## Ba$_3$O$_7$Zr$_2$ (space group I4/mmm, no. 139)
r²SCAN0 results
magnetic moment: 0.00 μB/atom